First-principles data

crystal  symmetry  experimental value  theory  result
Bi4Mg3Sr2  Cmce, orthorhombic  -  r2SCAN+rVV10  plasma frequency 2.92 eV; rms Fermi velocity 5.94 ×10⁵ m/s; resistivity times mean free path 43.3 ×10⁻¹⁶ Ω m²; lowest plasma frequency 1.01 eV; highest plasma frequency 4.70 eV; resistivity times mean free path along best axis 19.6 ×10⁻¹⁶ Ω m²
PaCe4P5  I4/m, tetragonal  -  r2SCAN  formation energy -1.70 eV per atom
PdYGe3  P2/m, monoclinic  -  r2SCAN  volume 19.6 Å³ per atom
CaHg4F10  I4/m  -  r2SCAN  computed band gap 2.14 eV
TaHoBa2O6  I4/m, tetragonal  -  r2SCAN  field gradient Vzz (Ba) -2.23 ×10²¹ V/m²; field gradient's asymmetry (Ba) 0.00; quadrupole coupling size (Ba) 12.7 MHz; highest NQR line (Ba) 6.37 MHz; field gradient Vzz (Ta) 0.194 ×10²¹ V/m²; field gradient's asymmetry (Ta) 0.00
AmCs5O6  C2/m, monoclinic  -  r2SCAN  other spins edge below the valence band top 0.93 eV; other spins edge above the conduction band bottom 0.97 eV
Pb8O13P2  C2/m, monoclinic  -  r2SCAN+rVV10  gap slope with pressure -17.3 meV/GPa; computed gap slope with log volume 0.78 eV; computed least direct gap slope with log volume 0.41 eV; hydrostatic bulk modulus 45.2 GPa
PtTbSi  Pnma, orthorhombic  -  r2SCAN  resistivity times mean free path along worst axis 24.4 ×10⁻¹⁶ Ω m²
Sc2Ag2CeS6  C2/m, monoclinic  -  r2SCAN  mean Bader charge (Ag) 0.48 e; mean Bader charge (Ce) 1.93 e; mean Bader charge (Sc) 1.88 e; mean Bader charge (S) -1.11 e
GaKTe2  C2/c, monoclinic  -  r2SCAN+rVV10  energy above hull 15 meV/atom; cohesive energy 3.06 eV/atom; density 4.31 g/cm³; formation energy with spin-orbit coupling -0.818 eV/atom
LaCoZn2  Cmcm  -  r2SCAN  largest spin moment within a sphere 1.09 μB
Sr2PtZn2  C2/m  -  r2SCAN  mean Bader charge (Sr) 1.32 e; mean Bader charge (Pt) -1.61 e; mean Bader charge (Zn) -0.52 e
C20H10Cl2N2  C2/c  -  r2SCAN+rVV10  hole mass (at 14° from the normal to the bc plane) 2.1 m_e; hole mass (at 14° from c) 2.3 m_e; hole mass (along b) 9.9 m_e
Ni2MgAs2  C2/m, monoclinic  -  r2SCAN  shear modulus 33.8 GPa; Young's modulus 91.8 GPa; Poisson ratio 0.36; density 6.30 g/cm³; hydrostatic bulk modulus 109 GPa; universal anisotropy index 1.6
C14H12AgN3O5  P-1  -  r2SCAN+rVV10  electrons per atom (filled shells, N 2p) 3.0; band centre from the valence band top (filled shells, N 2p) -5.43 eV; electrons per atom (filled shells, H 1s) 0.7; band centre from the valence band top (filled shells, H 1s) -5.85 eV
tolbachite (CuCl2)  -  density 3.4 g/cm³ (tolbachite)  r2SCAN+rVV10  shear modulus 12.5 GPa; Young's modulus 31.6 GPa; Poisson ratio 0.27; density 3.51 g/cm³; hydrostatic bulk modulus 17.8 GPa; universal anisotropy index 3.8
CuMn5S8  F-43m  -  r2SCAN  log moment slope with log volume 0.64; hydrostatic bulk modulus 77.4 GPa
C12H28BrN  I-4, tetragonal  -  r2SCAN+rVV10  mean Bader basin volume (C) 8.7 Å³; mean Bader basin volume (H) 6.5 Å³; mean Bader basin volume (N) 7.2 Å³; mean Bader basin volume (Br) 42.2 Å³
V6CN2  P42/mnm, tetragonal  -  r2SCAN  mean Bader basin volume (V) 11.0 Å³; mean Bader basin volume (C) 11.2 Å³; mean Bader basin volume (N) 9.8 Å³
Cs5BiO  Immm  -  r2SCAN shifted to the HSE06 gap+SOC  refractive index at long wavelengths 2.72; electronic permittivity 7.40; refractive index at 589 nm 2.95; birefringence at long wavelengths 0.073; birefringence at 589 nm 0.578; onset of direct absorption at 1 per μm 0.63 eV
Al2GaSb3  Cc, monoclinic  -  r2SCAN+rVV10  bulk modulus 57 GPa
BaAuZn2Ga  I4mm  -  r2SCAN  states at the Fermi level per eV per atom of its element (Ba 5d) 0.83; states at the Fermi level per eV per atom of its element (Au 5d) 0.058; states at the Fermi level per eV per atom of its element (Zn 3d) 0.008; states at the Fermi level per eV per atom of its element (Ga 4s) 0.042; states at the Fermi level per eV per atom of its element (Ga 4p) 0.78
Hf2AuC  R-3m  -  r2SCAN  mean Bader charge (Hf) 1.81 e; mean Bader charge (Au) -1.39 e; mean Bader charge (C) -2.24 e
AuIr(SO4)2  C2/m  -  r2SCAN  hole mass (along b) 1.0 m_e; hole mass (at 4° from the normal to the ab plane) 2.9 m_e; hole mass (at 4° from a) 16 m_e